DFT-r2SCAN run on SrCa2ZnN in P4/mmm, neutral Zn vacancy (V_Zn), 30-atom host supercell finished: density of states within about 0.4 eV of the Fermi energy = 0.653 states/eV per atom
DFT-r2SCAN run on CaScPt2Ga2 in P-3m1, neutral Pt-on-Ga antisite defect (Pt_Ga), 36-atom host supercell finished: density of states within about 0.4 eV of the Fermi energy = 0.537 states/eV per atom
DFT-HSE06 run on MgIrRhAl in F-43m, neutral Ir-on-Rh antisite defect (Ir_Rh), 32-atom host supercell finished: density of states within about 0.4 eV of the Fermi energy = 0.225 states/eV per atom
DFT-PBEsol run on PtAg5 (110) surface in P4/mmm, t_film = 4.0 Å finished: specific surface energy = 1.34 J m⁻²
MS1 run on Ge3Si in Pmc21, neutral Si-on-Ge antisite (site 3 of 3), 32-atom cell, Ge-rich (remark: doubtful: it includes the strain energy of another functional's geometry) finished: E_f = -0.15 eV
DFT-HSE06 run on CaLaPd4Ge2 in P-6m2, Sn atom occupying a Ge lattice site (Sn_Ge), on 1 of 8 sublattice sites finished: density of states within about 0.4 eV of the Fermi energy = 0.464 states/eV per atom
rSCAN run on B7P2As3Sb2 in R3m, Ge atom occupying a P lattice site (Ge_P) (site 1 of 2), on 1 of 6 sublattice sites (remark: doubtful: it includes the strain energy of another functional's geometry) finished: substitution energy = 1.37 eV
DFT-HSE06 run on CuGe2As3 (010) surface in Cc, t_film = 11.9 Å finished: specific surface energy = 0.67 J m⁻²
DFT-HSE06 run on Ba2Pd3AuSn4 in P-4m2, neutral Au-on-Pd antisite (4-fold site), 30-atom cell finished: density of states within about 0.4 eV of the Fermi energy = 0.424 states/eV per atom
DFT-PBEsol run on Pt3Ni5 in P4/mmm finished: compression modulus = 245 GPa
DFT (LDA) run on ordered GaTe0.5Se0.375S0.125 in P1, Si atom occupying a Ga lattice site (Si_Ga) (site 3 of 8), on 1 of 16 sublattice sites (remark: doubtful) finished: cell spin magnetic moment = 0.327 μ_B, largest atomic spin magnetic moment = 0.081 μ_B
GAM run on Ti5CuAl4 in P4/mmm, neutral Al vacancy (V_Al) (site 1 of 2), 40-atom host supercell finished: density of states within about 0.4 eV of the Fermi energy = 0.985 states/eV per atom